We ran PBEsol on LaRh3B2 [P6/mmm] and found that its density is 9.73 g/cm³, its energy above competing phases is -6 meV/atom and its states at Fermi level is 0.55 per eV per atom. We ran vdW-DF-cx on YAgBi2 [P4/nmm, No. 129] and found that its density is 10.04 g/cm³, its energy above competing phases is -22 meV/atom and its states at Fermi level is 0.28 per eV per atom. We ran r2SCAN on Ga2TeS2 [I41md, No. 109] and found that its density is 4.21 g/cm³, its energy above competing phases is -21 meV/atom and its cohesive energy is 3.45 eV/atom. When BiInS3 [P21/m, No. 11] is calculated with r2SCAN+rVV10, the density is 5.61 g/cm³ and the cohesive energy is 3.48 eV/atom. When ordered InSb0.125As0.875 [F-43m, No. 216] is calculated with r2SCAN, the density is 5.54 g/cm³, the energy above competing phases is 13 meV/atom, the cohesive energy is 2.97 eV/atom and the states at Fermi level is 0.00 per eV per atom. When AgCdSb [F-43m, No. 216] is calculated with r2SCAN+rVV10, the density is 7.98 g/cm³, the energy above competing phases is 70 meV/atom, the cohesive energy is 2.42 eV/atom and the states at Fermi level is 0.28 per eV per atom. When CsIn2Br3 [Pmc21, No. 26] is calculated with r2SCAN+rVV10, the density is 4.61 g/cm³, the energy above competing phases is 46 meV/atom and the cohesive energy is 2.90 eV/atom. When Sc2CoIn [P4/mmm] is calculated with r2SCAN, the density is 5.73 g/cm³, the energy above competing phases is -9 meV/atom, the cohesive energy is 4.26 eV/atom and the states at Fermi level is 0.44 per eV per atom. We ran r2SCAN on CaRh2Sn4 [Pnma, No. 62] and found that its density is 8.10 g/cm³, its energy above competing phases is 6 meV/atom, its cohesive energy is 4.30 eV/atom and its states at Fermi level is 0.29 per eV per atom. When V2CP MAX phase [P63/mmc] is calculated with r2SCAN, the density is 5.46 g/cm³, the energy above competing phases is -21 meV/atom, the cohesive energy is 5.87 eV/atom and the states at Fermi level is 0.41 per eV per atom. In the lab, V2CP (P63/mmc) shows a density of 5.38 g/cm³. When Ba6La2Fe4O15 [Cc, No. 9] is calculated with r2SCAN, the density is 5.97 g/cm³, the energy above competing phases is -13 meV/atom and the cohesive energy is 5.69 eV/atom. We ran r2SCANh on Mg15NiS16 [Im-3m, No. 229] and found that its density is 2.80 g/cm³. When Cu2MgSiSe3S [Cm, No. 8] is calculated with r2SCAN, the density is 4.44 g/cm³, the energy above competing phases is 19 meV/atom and the cohesive energy is 3.78 eV/atom. We ran r2SCAN on Er3Zn7Ga4 [C2/m, No. 12] and found that its density is 8.49 g/cm³, its energy above competing phases is 12 meV/atom and its states at Fermi level is 0.24 per eV per atom. We ran r2SCAN+U on copper oxysulfate [C2/m, No. 12] and found that its density is 4.16 g/cm³ and its energy above competing phases is 10 meV/atom. Experiment gives it a density of 4.17 g/cm³ (dolerophanite, measured specific gravity). We ran r2SCAN on SrCa3O4 [Pm-3m] and found that its density is 3.83 g/cm³, its energy above competing phases is 45 meV/atom and its cohesive energy is 5.54 eV/atom. We ran r2SCAN on Fe3Ir [Fm-3m, No. 225] and found that its density is 11.74 g/cm³, its energy above competing phases is 7 meV/atom, its cohesive energy is 5.44 eV/atom and its states at Fermi level is 0.28 per eV per atom. We ran r2SCAN on Ag2In2SiS6 [Cc] and found that its density is 4.34 g/cm³, its energy above competing phases is -8 meV/atom and its cohesive energy is 3.63 eV/atom. In the lab, Ag2In2SiS6 (Cc) shows a density of 4.443 g/cm³ (monoclinic, X-ray density). We ran r2SCAN on CaLa31 [Pm-3m, No. 221] and found that its density is 5.86 g/cm³, its cohesive energy is 3.87 eV/atom and its states at Fermi level is 1.25 per eV per atom. When Gd3(BO3)2(OH)3 [Cc] is calculated with r2SCAN, the density is 6.30 g/cm³, the energy above competing phases is 19 meV/atom and the cohesive energy is 6.13 eV/atom. When Co6Al19 [C2/m, No. 12] is calculated with MS2, the density is 4.05 g/cm³ and the states at Fermi level is 0.28 per eV per atom. When Ta5W4 [I4/mmm, No. 139] is calculated with r2SCAN, the density is 17.82 g/cm³, the energy above competing phases is 8 meV/atom, the cohesive energy is 8.05 eV/atom and the states at Fermi level is 0.78 per eV per atom. We ran r2SCAN on LiHf27Zr26N54 [P-1, No. 2] and found that its density is 10.36 g/cm³, its energy above competing phases is 44 meV/atom, its cohesive energy is 7.28 eV/atom and its states at Fermi level is 0.30 per eV per atom. We ran r2SCAN on Cr3N [C2221, No. 20] and found that its density is 6.14 g/cm³, its energy above competing phases is 162 meV/atom, its cohesive energy is 4.08 eV/atom and its states at Fermi level is 0.41 per eV per atom. When Ca2Mg3Al [P63/mmc] is calculated with r2SCAN+rVV10, the density is 1.93 g/cm³, the energy above competing phases is 12 meV/atom, the cohesive energy is 2.45 eV/atom and the states at Fermi level is 0.44 per eV per atom. When Heusler Cu2TiIn [Fm-3m, No. 225] is calculated with r2SCAN, the density is 8.08 g/cm³, the energy above competing phases is 3 meV/atom, the cohesive energy is 3.87 eV/atom and the states at Fermi level is 0.45 per eV per atom. We ran r2SCAN on NaCuTe [P4/nmm, No. 129] and found that its density is 5.26 g/cm³, its energy above competing phases is 34 meV/atom and its cohesive energy is 3.00 eV/atom. We ran r2SCAN on ErCu6Al6 [Immm, No. 71] and found that its density is 6.41 g/cm³, its energy above competing phases is -27 meV/atom and its states at Fermi level is 0.23 per eV per atom. When beta-zinc oxalate is calculated with r2SCAN, the density is 3.51 g/cm³, the energy above competing phases is 81 meV/atom and the cohesive energy is 5.32 eV/atom. When HfMn [Fd-3m, No. 227] is calculated with r2SCAN, the density is 11.03 g/cm³, the energy above competing phases is 13 meV/atom, the cohesive energy is 4.93 eV/atom and the states at Fermi level is 0.72 per eV per atom. When Ti4ZnN2 [Cmcm] is calculated with r2SCAN, the density is 5.51 g/cm³, the energy above competing phases is 16 meV/atom, the cohesive energy is 5.54 eV/atom and the states at Fermi level is 0.34 per eV per atom. We ran r2SCAN on HfCoGa [P-62m, No. 189] and found that its density is 11.27 g/cm³, its energy above competing phases is -7 meV/atom, its cohesive energy is 5.16 eV/atom and its states at Fermi level is 0.58 per eV per atom.